| Crystal | System | Functional | Remark | Lowest segregation energy relative to an interstitial site in bulk TiSi$_2$ (negative = favored) [eV] |
|---|---|---|---|---|
| H_i at the C54-TiSi$_2$(001)/TiN(111) CSL interface (N-terminated TiN) | a single solute atom per 1.38 nm², 7:19 in-plane cell ratio, misoriented by 4.2°, TiN strained -3.1%/-3.6%, shortest axis taken as a and longest as c | RPBE | not checked against measurements; an idealized interface, with no sites tried inside the TiN | -0.42 |